{"formula": "Pr2Zr2O5S2", "sg": "I4/mmm, #139", "case": "at a pressure of 2.5 GPa", "xc": "r2SCAN", "magnetization M [μ_B/atom]": 0.4}
{"formula": "ZnGa2SnO6", "sg": "R3, #146", "xc": "LDA", "electron band mass [mₑ]": 0.21}